Q: What does LAK with a full core hole on r2SCAN geometries give for an O atom (of a hydroxyl; neighbours Ga at 2.04 Å (which has 5 O), In at 2.26 Å (5 O), In at 2.42 Å (6 O); H at 0.976 Å; 0.98 Å from the defect) at interstitial H (charge +1; as a hydroxyl; nearest metals Ga at 2.5 Å, In at 2.8 Å, In at 2.9 Å, In at 3.0 Å and In at 3.0 Å) in amorphous InGaZnO4 of low density (4.75 g/cm³) (1 eV broadening, energy scale calibrated to ZnO's measured peak) (remark: not checked against measurements; a learned potential made the glass; includes a lasting rearrangement of the glass)?
A: The cross section at the 1st of 2 maxima in the O K-edge NEXAFS spectrum is 1.81 Mb and the oxygen K-edge photoabsorption cross section at peak 2 of 2 is 0.50 Mb.